hexagonal V4InC2As (11-20) (#187), 7.6 Å thick by BEEF-vdW -> density of states N(E) averaged over approximately E_F ± 0.2 eV 0.889 states/eV per atom